Computed values

r²SCAN with a full core hole gives an O atom (neighbours Zn at 1.94 Å (which has 4 O), Zn at 1.95 Å (4 O), In at 2.11 Å (5 O), Zn at 2.33 Å (5 O)) in glassy InGaZnO₄ (sample 1, generated by quenching, no defect introduced, smeared by 1 eV, energy axis anchored to the peak position measured for ZnO) (remark: not checked against measurements; a learned potential made the glass) a peak cross-section of the O K-edge absorption (1st of 2 peaks) of 1.11 Mb and a peak cross-section of the O K-edge absorption (2nd of 2 peaks) of 0.46 Mb.